Calculated properties

With HSE12, we obtain for Na₂MnSnSe₄ [I4̄] a largest spin moment on one atom of 4.455 μB.
Calculations on LaCu₂BiO₂S₂ [P4mm] with hybrid DFT (HSE06) yield a bulk modulus of 85 GPa.
Calculations on SrCa₅Te₆ [C2/m] with DFT (PBEsol) yield a transverse speed of sound in a polycrystal of 2.324 km/s and an elastic Debye temperature of 241.8 K.
Calculations on CsKNa₂Te₂ [P4mm] with DFT (r2SCAN) yield a volume of 38.2 Å³ per atom.